RPBE//r2SCAN+rVV10 predicts that the reaction O-La(C5H5)2* + O3 → O-La(C5H5)(C5H5O3)* (oxidant's insertion; following O-H* + LaCp3 → O-La(C5H5)2* + CpH; the grafted La is bonded to two O and two OH of the surface) on hydroxylated (101) surface of α-cristobalite SiO$_2$, 4.9 OH nm⁻², all single silanols (1.63 nm² cell) (remark: not checked against measurements; other bonds change too) has an overall reaction energy, from the separated reactants to the product of -0.08 eV.

r2SCAN+rVV10//rev-vdW-DF2 predicts that AlCl$_2$* on AlCl-precovered Rh(111), 9.9 AlCl nm⁻² (1.01 nm² cell) (remark: the same calculation in rev-vdW-DF2 missed its lab check on clean surfaces; an adsorbed state may be short-lived; the slab's lower magnetic state isn't used) has an energy of formation from Al(s), HCl(g) and H$_2$(g) of -2.69 eV.

r2SCAN with half a core hole gives an O atom (neighbours Zn at 2.02 Å (which has 5 O), Zn at 2.05 Å (5 O), In at 2.20 Å (6 O), In at 2.26 Å (5 O)) in a-InZnO (In:Zn = 1:5) (defect-free, quenched sample 2, 1 eV broadening, energy scale calibrated to ZnO's measured peak) (remark: not checked against measurements; a learned potential made the glass) an O K-edge XAS peak cross-section (1st of 2 peaks) of 1.08 Mb and an O K-edge absorption cross section at the 2nd of 2 peaks of 1.00 Mb.

optB88-vdW//rev-vdW-DF2 predicts that the reaction AlCl2F* → AlClF* + Cl* on Al-terminated D023-ZrAl3(110) (remark: the same calculation in rev-vdW-DF2 missed its lab check) has an energy barrier for the surface reaction from the adsorbed initial state of 0.21 eV and an apparent activation energy relative to the gas-phase reactant of -2.09 eV.

HSE06 predicts that V_As near the In$_{0.5}$Al$_{0.5}$As/In$_{0.5}$Ga$_{0.5}$As(001) interface, with the In$_{0.5}$Al$_{0.5}$As pseudomorphic (3.7 Å into the In0.5Ga0.5As from interface 1, at a site bonded to 2 Ga + 2 In) (remark: one site in one model) has an integrated spin density in charge state +3 of 0.00 Bohr magnetons and a minimum In–In distance across the vacancy (q = +3) of 4.98 Å.

HSE06 on r2SCAN geometries predicts that a Zn atom (bonded to 3 O and 1 H; to 4 O without the defect; 1.66 Å from the defect) at an O vacancy with one H 4.0 Å away (charge -1; as H on metal; the missing O was bonded to 2 Ga and 2 Zn; the metals nearest to the vacant site are Ga at 1.3 Å, Zn at 1.8 Å, Zn at 2.1 Å, Zn at 3.2 Å and Zn at 3.4 Å) in amorphous Ga-Zn oxide (Ga:Zn = 1:1) (remark: such values missed their lab check; a learned potential made the glass; metals trap two of the electrons) has a C_Q (e²qQ/h) of ⁶⁷Zn of 25.6 MHz.

DD-RSH-CAM predicts that Li$_{\mathrm{i}}$ in Mg$_3$CdTe$_4$ (space group No. 215) (an ordered alloy) (remark: the carriers may be the host's own; a lower state may be missing; a further charge may be stable; this method missed its lab check) has a sole stable charge state of 1 e.

r2SCAN predicts that cleavage along a (100) plane doped with W at Ti sites in TiN (titanium(III) nitride) (space group No. 225) (2.79 W per nm² or 1 per 4 primitive cells of the plane, neutral cell, cut between atomic planes 2.12 Å apart, with Ti and N outermost on both sides) has a tensile stress across the cleavage plane when rigidly opened by 0.25 Å of 31.5 GPa, a tensile stress across the cleavage plane when rigidly opened by 0.37 Å of 33.8 GPa, a tensile stress across the cleavage plane when rigidly opened by 0.45 Å of 33.4 GPa, a tensile stress across the cleavage plane when rigidly opened by 0.65 Å of 28.3 GPa, a tensile stress across the cleavage plane when rigidly opened by 0.9 Å of 19.2 GPa and a tensile stress across the cleavage plane when rigidly opened by 1.4 Å of 7.33 GPa.

harmonic transition-state theory on rev-vdW-DF2 predicts that CCCH(O)O* → HCOO* + C2* on Ir(100) (remark: this method missed its lab check on barriers) has a log10 of the forward rate constant in s⁻¹ at 200 °C of 10.7, a log10 of the forward rate constant in s⁻¹ at 300 °C of 11.3, a log10 of the forward rate constant in s⁻¹ at 400 °C of 11.7 and a log10 of the site-normalized backward rate constant in s⁻¹ at unit coverages, 300 °C of 3.1.

HSE06-D3(BJ)//r2SCAN+rVV10 predicts that a neutral B atom on In's site in clean InP(110) (1.47 nm² cell) (remark: r2SCAN+rVV10 missed its lab check) has an E$_{seg}$(6→surface), negative = favourable of -0.51 eV, a segregation energy from the sixth atomic layer to the second atomic layer, negative if favourable of -0.36 eV, an E(layer 3) − E(layer 6) of -0.10 eV and a ΔE$_{seg}$ (L6 → L4), <0 favourable of -0.06 eV.

PBEsol ΔSCF on r2SCAN+rVV10 geometries gives an O atom (in C9H21O3Ti; bonded to C and Ti) of the adsorbed product of the step O-H* + Ti(OiPr)4 → O-Ti(OiPr)3* + iPrOH on hydroxylated bixbyite In$_2$O$_3$(111) surface with 3.4 bridging OH groups per nm² (coverage 0.56 per nm²) (remark: its lab check passed, but had no case like this; the product may have lower forms) an O 1s BE (vs. E$_{vac}$ of the adsorbate-free surface, one-point calibration to experiment) of 536.19 eV and an oxygen 1s core-electron binding energy shift (ΔCEBE) from the same level in the substrate of 2.13 eV.

RPBE on rescaled r2SCAN geometries predicts that an isolated 0.49 nm thick (100) slab of PtAl$_2$ (platinum dialuminide) (space group No. 225) (3 atomic layers, both faces Al-terminated) (remark: this method missed its lab check on elements' work functions) has a work function of 4.24 eV.

HSE06 on r2SCAN geometries predicts that a Zn atom (bonded to 4 O; 2.53 Å from the defect) at interstitial H (charge -1; as a hydroxyl; nearest metals Zn at 2.5 Å, Zn at 2.7 Å, Zn at 2.8 Å, Zn at 2.8 Å and Ga at 3.0 Å) in amorphous In-Ga-Zn oxide (In:Ga:Zn = 1:1:4) (remark: such values missed their lab check; a learned potential made the glass; metals trap two of the electrons, and in HSE06 such forms are almost never as stable as charge +1) has a C_Q (e²qQ/h) of ⁶⁷Zn of 47.9 MHz.

r2SCAN gives Mo$_3$Si (trimolybdenum silicide) (space group No. 223) (Cr3Si-type structure, in tension along [100], other stresses relaxed) a deformation energy ΔE at 15% strain in tension of 287.4 meV/atom and a deformation energy ΔE at 17.5% strain in tension of 364.9 meV/atom.

r2SCAN+rVV10 predicts that a free-standing ZrO$_2$ slab (parent phase: polar orthorhombic Pca21, orientation: (111), cation layers: 6) (polar axis c, with 1 × (OH⁻ added on the positive face and H⁺ added on the negative face), doped with 1 Ge for Zr per 46 Å² cell, dopants in the outermost cation layer at the polarization's negative face) (remark: not checked against measurements; includes a lasting rearrangement of the host) has a Ge solution energy with rutile GeO$_2$ as reactant and monoclinic ZrO$_2$ as product of 0.631 eV per Ge.

rev-vdW-DF2 gives the band of the antisymmetric deformation of CH3 bonded to three Ru (2 modes per cell) at the reacting site after the step InMe3 → InMe2* + Me* on clean (0001) surface of ruthenium (1.0 nm² cell) (remark: such values missed their lab check in r2SCAN+rVV10; the product may have lower forms) an intensity-weighted harmonic frequency ΣI_iω_i/ΣI_i of 1273 cm⁻¹.

r2SCAN+rVV10 gives an unsupported 6-cation-layer ZrO$_2$ (010) slab cleaved from the monoclinic P21/c phase (with 2 H2O taken up on each face per 27 Å² cell) (remark: not checked against measurements) an average surface M–O_3c bond length of 2.12 Å, an average Bader charge of surface O_3c of -1.31 e, a ⟨M–OH⟩ bond length for surface OH on 1 metal center of 2.12 Å, an avg. OH Bader charge (at the surface, bound to 1 cation) of -0.70 e, a mean d(M–OH) for surface OH bonded to 2 cations of 2.15 Å and a ⟨q$_{Bader}$⟩ of μ_2-OH at the surface of -0.68 e.

RPBE//r2SCAN+rVV10 predicts that the ligand transfer F* + AlCl(CH3)2 → Cl* + AlF(CH3)2, which hands Cl to a top Ga atom (originally bonded to 5 F; already with 2 Cl in place of as many F) on fivefold site of GaF$_3$(01$\bar{1}$2) (2.01 nm² cell) (remark: not checked against measurements) has a reactant adsorption energy before reaction (negative means binding) of -0.97 eV.

HSE06 predicts that As on Ge's site next to a vacancy of Ge in diamond-cubic Ge (space group Fd-3m) (net spin 1 μB at charge 0 and 0 μB at charge -1) (remark: the spin is unsure; depends on the cell's size; such values missed their lab check) has an emission FWHM at 0 K for electron capture in charge state 0 of 0.08 eV and a luminescence band width at 0 K for capture of a hole by the defect with charge -1 of 0.05 eV.

r2SCAN molecular dynamics predicts that a recoiling Te atom in Sb2Te3 (tetradymite structure, bonded to 3 Sb, 140-atom cell at 0 K, at r2SCAN+rVV10's lattice, kicked along [-1 0.34 0.66 -0.45], 100° from pointing at a bonded neighbour, on a line that passes 1.7 Å from the Te atom 3.5 Å ahead) (remark: not checked against measurements; the damage lies in a narrow window, as a stronger kick left none) has a minimum recoil energy to leave any persistent lattice defect of 16.4 eV.

PBE0-D3(BJ)//ωB97X-D3(BJ) predicts that the gas-phase MoO(CH$_3$)Cl$_3$ + Al(CH$_3$)$_3$ ligand-exchange product complex before dissociation into MoO(CH$_3$)$_2$Cl$_2$ and Al(CH$_3$)$_2$Cl (singlet) (remark: not checked against measurements) has a ΔH_298 with respect to the isolated reactants of -120.6 kJ mol⁻¹.

optB86b-vdW on r2SCAN geometries predicts that vacancy-mediated Re diffusion in Ru$_2$Al$_3$ (space group No. 139) (on Ru's site, paired with a vacancy of Ru, rich limits set by the pure elements or spontaneous vacancies, ignoring other compounds) (remark: the same calculation in r2SCAN missed its lab check; diffusion in real samples may be far faster) has a Ru-rich activation energy for diffusion via equilibrium vacancies of 5.02 eV and an Al-rich activation energy for diffusion via equilibrium vacancies of 3.35 eV.

PBE0-D3(BJ)/SMD//B3LYP-D4 gives the aqueous cleavage of the Si-H bond of Si-H on the dimer of a nine-atom cage cut from Si(100) and capped with H (a cluster model of silicon) by HF2⁻ with NH4⁺ (3 further explicit waters, etchant at 1 mol/L, its parts already together, associative path) (remark: this method missed its lab check; the vibrations don't confirm a saddle) a ΔG(separated reactants → TS1) for Si-F formation with 2 H transfers at 25 °C of 87.4 kJ mol⁻¹.

r2SCAN gives Na$_{\mathrm{V}}$ in V$_2$AlC (vanadium aluminium carbide) (space group No. 194) an atomic magnetic moment of sodium of 0 Bohr magnetons, a trace of the relaxation volume tensor of 8.0 Å^3, a shortest sodium-carbon distance of 2.24 Å, a shortest sodium-aluminum distance of 2.66 Å and a shortest sodium-vanadium distance of 2.91 Å.

r2SCAN+rVV10 gives the ligand transfer F* + B(CH3)3 → CH3* + BF(CH3)2, which hands CH3 to a top Li atom (originally bonded to 5 F) on (100) LiF (1.18 nm² cell) a zero-point correction to the adsorption energy before reaction of 0 eV.

rev-vdW-DF2 predicts that solid Ba(C5Me5)2(C4H13N3) (C4H13N3 has SMILES NCCNCCN) (molecular crystal, space group C2/c, 4 formula units per primitive cell, an ordered model of a disordered crystal) (remark: this method missed its lab check on differences between like compounds) has a ΔZPVE (solid → vapor) of -3.9 kJ mol⁻¹.

HISS gives a gallium vacancy near the interface of SiO$_2$ with the two polar faces of GaN (3.9 Å into the GaN from interface 2, the N face, (000-1), of GaN against SiO2, at a site bonded to 4 N, Fermi level at the VBM of GaN, against α-Ga) (remark: one site in one model; the defect moves or rebonds away from this site; not converged with the cell's size; a hybrid's energy for a metal is a doubtful reference; not checked against measurements) a defect formation energy E$_f$ for q = +2 of 5.34 eV.

r2SCAN+rVV10 gives HCOOH adsorbed on bare Pt(111) (coverage 0.94 per nm², intact) a slab deformation energy of 0.04 eV, an adsorbate deformation energy of 0.14 eV, an interaction energy of adsorbate and substrate frozen in their adsorbed geometries of -0.95 eV, a non-local van der Waals contribution to the adsorption energy of -0.26 eV, a change in zero-point energy upon adsorption of 0.00 eV and a highest-frequency harmonic mode of the adsorbate of 3086 cm⁻¹.

r2SCAN+rVV10 predicts that hexafluorobutadiene adsorbed on W(110), with half a layer of O in threefold hollows (2×1) (coverage 0.88 per nm², intact) has an adsorbate net charge from Bader analysis of -0.94 e and a ΔΦ$_{ads}$ of 0.36 eV.

r2SCAN predicts that an O atom (neighbours Zn at 1.97 Å (which has 4 O), Ga at 1.99 Å (4 O), Zn at 2.02 Å (4 O), Zn at 2.03 Å (4 O); 3.78 Å from the defect) at an O vacancy with one H 4.0 Å away (charge -1; as H on metal; the missing O was bonded to 1 Ga and 2 Zn; the metals nearest to the vacant site are Zn at 1.4 Å, Zn at 1.7 Å, Ga at 2.1 Å, Ga at 3.1 Å and Zn at 3.2 Å) in a-GaZnO (Ga:Zn = 1:2) (remark: such values missed their lab check; a learned potential made the glass; metals trap two of the electrons, and in HSE06 such forms are almost never as stable as charge +1) has an electric quadrupole coupling constant C_Q of the O-17 nucleus of 2.04 MHz and an electric field gradient asymmetry parameter of 0.69.

harmonic transition-state theory on optB88-vdW//rev-vdW-DF2 gives MoOCl$_4$* → MoCl$_4$* + O* on Mo(321) already carrying 16.2 × 10¹⁴ B adatoms/cm² (1.11 nm² cell) (remark: the same calculation in rev-vdW-DF2 missed its lab check on clean surfaces' barriers; it may split as it lands; the search may have missed a lower arrangement of the layer; the barrier may be far too high, as the top wasn't joined to the reactant; no saddle, as the path falls straight to the products; may be too fast, as any rise to the separated fragments isn't counted) a log10 of the forward rate constant in s⁻¹ at 200 °C of 6.2, a log10 of the forward rate constant in s⁻¹ at 300 °C of 7.3 and a log10 of the forward rate constant in s⁻¹ at 400 °C of 8.0.

HSE06 gives a Ga vacancy near the interface of Si3N4 on the polar faces of Al0.25Ga0.75N (5.8 Å into the Al0.25Ga0.75N from interface 1, the metal face, (0001), of Al0.25Ga0.75N against Si3N4, at a site bonded to 4 N) (remark: one site in one model; this method missed its lab check) an isotropic hyperfine coupling constant A$_{iso}$ of the 14N nucleus with the most spin density, charge state 0 of 10.3 MHz.